Calculated properties

Calculations on the surface reaction CH₃C(O)CHCCH_ads → CH₂C(O)CHCCH_ads + H_ads on IrAl(110), Al/Ir termination with harmonic transition-state theory on r2SCAN+rVV10//rev-vdW-DF2 (remark: the same calculation in rev-vdW-DF2 missed its lab check on barriers) yield a log10 of the forward rate constant in s⁻¹ (200 °C) of 2.7, a log10 of the forward rate constant in s⁻¹ (300 °C) of 4.4, a log10 of the forward rate constant in s⁻¹ (400 °C) of 5.5 and a log10 of the backward rate constant in s⁻¹ (300 °C, per site at unit coverages) of 2.0.

With B2GP-PLYP-D3(BJ)//ωB97X-D3(BJ), we obtain for the gas-phase dissociative ionization e⁻ + Ti(allyl)Cl3 → Ti(allyl)Cl2⁺ + Cl + 2 e⁻ (remark: not checked against measurements) a thermochemical threshold energy at 0 K of 11.14 eV.

Calculations on SiMe3Cl adsorbed on amorphous Si2N2O with 1.7 NH2, 3.4 OH and 3.4 NH per nm² (coverage 0.85 per nm², intact) with r2SCAN+rVV10 (remark: not checked against measurements; one small patch, and a learned potential made the glass; the surface is metastable, as it has a lower form) yield an adsorption energy (negative if bound) of -0.58 eV.

Calculations on the reaction Ru(dmbd)(CO)3* → Ru(CO)3* + dmbd* on Ru(0001) precovered with 10.1 H per nm² (1.59 nm² cell, dmbd: 2,3-dimethylbutadiene) with r2SCAN+rVV10//rev-vdW-DF2 (remark: the same calculation in rev-vdW-DF2 missed its lab check on clean surfaces' barriers; the search may have missed a lower arrangement of the layer; a lower path may have been missed; only an estimate, as no saddle converged) yield an activation barrier from the adsorbed reactant of 1.03 eV and an energy of the transition state relative to the gas-phase reactant of -2.62 eV.

Calculations on the band of the wag of SiH2 bonded to C and Si (mixed with the rock of CH3 bonded to Si; one mode per cell) at the reacting site after the step SiH3CH3(g) → SiH2CH3* + H* (at the two atoms of one dimer (bare Si and bare Si)) on adsorbate-free Si(001)-(2x1) (2.4 nm² cell) with rev-vdW-DF2 (remark: the product may have lower forms) yield a harmonic wavenumber of 649 cm-1.

With LAK on r2SCAN geometries, we obtain for an O atom (bonded to 1 In and 2 Ga; 3.86 Å from the defect) at interstitial H (charge -1; as H on metal; nearest metals In at 1.7 Å, Ga at 2.5 Å, Ga at 2.6 Å, Zn at 3.2 Å and Ga at 3.3 Å) in amorphous In-Ga-Zn oxide (In:Ga:Zn = 2:2:1) (remark: such values missed their lab check; a learned potential made the glass; usually not the lowest form at this charge; includes a lasting rearrangement of the glass) a quadrupole coupling C_Q of ¹⁷O of 4.36 MHz.

Calculations on Si-Si oxidation by HO₂⁻(aq) at Si(OH)₂-Si (edge of H-passivated Si10 cage, Si(100) cluster model) (3 further explicit waters, etchant at 1 mol/L, multistep oxidation) with r2SCAN-D4/SMD//B3LYP-D4 (remark: this method missed its lab check) yield a Gibbs energy of the reactant complex relative to the separated reactants (25 °C) of -25.2 kJ/mol, a Gibbs energy of the first transition state relative to the separated reactants (Si-O forms, 25 °C) of 10.5 kJ/mol, a Gibbs energy of the intermediate relative to the separated reactants (adduct, 25 °C) of -3.8 kJ/mol, a Gibbs energy of the second transition state relative to the separated reactants (Si-O forms, Si-Si breaks, O-O breaks and H transfer, 25 °C) of -22.8 kJ/mol and a Gibbs energy of the product complex relative to the separated reactants (25 °C) of -529.0 kJ/mol.

Calculations on tetrakis(dimethylamido)hafnium adsorbed on a full inhibitor layer of hexanethiol (bound by HexSH → C6H13S* + ½ H2; 6.1 per nm²) on clean Cu(111) (1.48 nm² cell) with rev-vdW-DF2//r2SCAN+rVV10 (remark: not checked against measurements) yield a molecular adsorption energy (negative if bound) of -0.39 eV.

Calculations on a nitrogen monovacancy in wurtzite AlN (net spin 1 μB at charge 0 and 0 μB at charge -1) with r2SCAN meta-GGA (remark: the spin is unsure; a lower electronic state was found; such energies were too low in their lab check) yield a vertical photoionization energy (electron release from charge -1) of 1.45 eV and a vertical emission energy if radiative (hole capture at charge -1) of 3.46 eV.

Calculations on the reaction CpH* → (Cp)* + H* on Si-terminated PtSi(011) (axes b < a < c) with rev-vdW-DF2 (remark: not checked against measurements) yield a reaction energy (each species adsorbed separately) of 0.33 eV.

Calculations on an isolated pair of neutral C and P atoms (lowest electronic state found, classical scattering by the repulsive part of the potential, by centre-of-mass energy) with scalar-relativistic CCSD(T) (remark: not checked against measurements) yield a momentum-transfer cross section (at 100 eV) of 1.92 Å², a momentum-transfer cross section (at 300 eV) of 0.954 Å², a momentum-transfer cross section (at 1000 eV) of 0.392 Å² and a momentum-transfer cross section (at 3000 eV) of 0.145 Å².

Calculations on substitutional boron on the carbon site adjacent to a hydrogen interstitial defect in 4H-SiC (P6₃mc, #186) (4H polytype, charge -1, spin 1/2, on the quasi-cubic site of C, about Cs symmetry, nucleus: C with 4 Si at 1.87 to 1.88 Å, 3.45 Å from the atom with the most spin) with HSE06 hybrid DFT (remark: this charge is never the stable one) yield an isotropic ¹³C hyperfine coupling a of 44.8 MHz, an axial ¹³C hyperfine coupling b (A∥ = a + 2b) of 1.73 MHz, a net spin on the atom (in its Voronoi cell) of 0.025 electrons, a net s spin on the atom (in its PAW sphere) of 0.006 electrons and a net p spin on the atom (in its PAW sphere) of 0.010 electrons.

With DD-RSH-CAM, we obtain for substitutional hafnium on the gallium site in zinc blende GaSb (remark: an unsure finite-size correction; spin-orbit coupling matters here, and is left out; less sure for a partly filled d or f shell; a charge may not be stable; this method missed its lab check) a transition level above valence band (+1/0) of 0.55 eV, a transition level below conduction band (+1/0) of 0.47 eV, a transition level above valence band (0/-1) of 0.78 eV and a transition level below conduction band (0/-1) of 0.23 eV.

Calculations on a neutral vanadium monovacancy in hexagonal VN (vanadium nitride) (P6̄m2, #187) (removed V referred to the pure element) with RPBE on rescaled r2SCAN geometries (remark: not checked against measurements) yield a formation energy of 4.02 eV.

Calculations on AlCl3 adsorbed on a full inhibitor layer of (dimethylamino)trimethylsilane (bound by SiMe3(NMe2) + H* → SiC3H9* + C2H7N; 0.7 per nm²) on methyl-functionalized amorphous SiO₂ (model of SiOCH) with 2.8 Si-CH₃/nm² and 1.4 OH/nm² (1.45 nm² cell) with transition-state theory on rev-vdW-DF2//r2SCAN+rVV10 (remark: not checked against measurements; one patch of a glass that a learned potential made; the slab may have a lower form; with estimated vibrations) yield a Arrhenius activation energy of molecular desorption (250 °C) of 0.98 eV, a log10 of the rate constant of molecular desorption in s⁻¹ (150 °C) of 6.3, a log10 of the rate constant of molecular desorption in s⁻¹ (250 °C) of 8.6 and a log10 of the rate constant of molecular desorption in s⁻¹ (350 °C) of 10.1.

With binary-encounter-Bethe (BEB) theory on Hartree-Fock orbitals with an ωB97M-V threshold, we obtain for gaseous Me2SO (name: dimethyl sulfoxide) (remark: not checked against measurements) an electron energy at the peak of the ionization cross section of 80 eV.

With RPBE//rev-vdW-DF2, we obtain for MoO2Cl2 adsorbed on Mo(110) precovered with 14.3 Zn per nm² (1.12 nm² cell) (remark: the same calculation in rev-vdW-DF2 missed its lab check on clean surfaces) an adsorption energy (negative if bound) of 0.04 eV.

Calculations on O vacancy near the amorphous HfO₂/amorphous Al₂O₃ interface (0.5 Å into the amorphous HfO2 from interface 2, at a site bonded to 1 Al + 3 Hf) with HSE06 hybrid DFT (remark: one site in one model) yield a net spin moment (charge state +2) of 0.00 μB and a shortest distance across the vacancy, Al-Hf (charge state +2) of 3.01 Å.

Calculations on the surface reaction CH₂C(N)NH₂_ads → CH₂C(N)NH_ads + H_ads on NiSi(111), Ni/Si termination with optB88-vdW//rev-vdW-DF2 (remark: not checked against measurements) yield a reaction energy (each species adsorbed separately) of -0.41 eV.

With rev-vdW-DF2, we obtain for an adlayer of MoCp on Mo/Si-terminated tetragonal MoSi2(110) (1.25 nm² cell) (remark: at best metastable in rev-vdW-DF2) a work function (4.0 per nm²) of 3.40 eV and a mean Bader charge per adsorbate (4.0 per nm²) of -0.02 e.

Calculations on the elementary step CH₃N(CH₃)CH₂CHN(CH₂)CH₂* + * → CH₂CHN(CH₂)CH₂* + N(CH₃)₂* on Si-terminated NiSi₂(111) with optB88-vdW//rev-vdW-DF2 (remark: not checked against measurements) yield a reaction energy (each species adsorbed separately) of -0.80 eV.

With one-shot HSE06 on r2SCAN+rVV10 orbitals and geometries, we obtain for a substrate-free ZrO₂ film with a thickness of 6 cation layers, cut parallel to the (010) plane of the polar Pca21 crystal (polar axis c, bare) (remark: not checked against measurements) a surface energy (mean of both faces) of 1.75 J/m², an energy relative to the bulk monoclinic (P21/c) phase of 550.0 meV per cation and an energy of the crystal that it was cut from relative to the bulk monoclinic (P21/c) phase of 62.4 meV per cation.

With r2SCAN+rVV10, we obtain for initially clean rutile TiO₂(110) with 5.2 adsorbed HBr molecules per nm² (1.15 nm² cell) (remark: sensitive to the slab's thickness) a number of broken back bonds in the cell of 0.0.

With HSE06 hybrid DFT, we obtain for a vacant O site with 2 additional H near the a-SiO₂/a-InGaZnO₄ interface (model #2) (2.3 Å into the amorphous InGaZnO4 from interface 1) (remark: one site in one model; the defect moves or rebonds away from this site; an unsure charge correction; a lower structure may be missing; the passivant doesn't stay bonded at the defect; its depth differs with its charge; not checked against measurements) a binding energy (positive if bound) relative to 2 free H atoms (Fermi level at the VBM of amorphous InGaZnO4) of 10.65 eV, a binding energy (positive if bound) relative to 2 free H atoms (Fermi level at mid-gap of amorphous InGaZnO4) of 8.03 eV and a binding energy (positive if bound) relative to 2 free H atoms (Fermi level at the CBM of amorphous InGaZnO4) of 5.40 eV.